Simulation summary

SnSiS₂Te₂, free-standing 2D crystal by GGA-PBE (remark: doubtful) -> WF 4.64 eV
AuCd [R-3m], (11-20)-oriented surface, 9.0 Å thin film by GGA-PBEsol -> WF 4.17 eV
fcc Ir [Fm-3m], (001) surface, 9.6 Å film by vdW-DF-C09 -> WF 5.26 eV [experiment: work function = 5.67 eV (fcc, single crystal, (001) face)]
SnGeS₂Se₂, gallium atom occupying a germanium lattice site (GaGe) in a sheet, 16.7% Ga-doped by vdW-DF-cx (remark: doubtful) -> WF 6.27 eV
WP [P6₃mc], (10-10)-oriented surface, 5.2 Å thin film by WC -> WF 4.92 eV
CoNiSi₄, thin (11-20)-oriented layer, approximately 9 Å thick, {110} in cubic notation, with ruthenium replacing the outermost cobalt by GGA-PBEsol -> WF 4.96 eV
InTe, neutral indium vacancy defect (VIn) in a sheet, 36-atom host supercell by GGA-PBEsol -> WF 5.29 eV
face-centered cubic Co, (001)-oriented surface, 15.8 Å thin film by WC -> WF 4.72 eV [experiment: Co (fcc, Fm-3m): work function = 5 eV]
NbWS₄, free-standing 2D crystal by GGA-PBEsol -> WF 5.94 eV
ZrTaC₂ [R-3m], (10-10)-oriented surface, 5.6 Å thin film by GGA-PBE -> WF 4.11 eV
Ti₂InN₃ [P-3m1], (10-10)-oriented surface, 10.6 Å thin film by GGA-PBEsol -> WF 3.75 eV
LuNi₂B₂C [I4/mmm], (100)-oriented surface, 3.4 Å thin film by r2SCAN meta-GGA -> WF 4.60 eV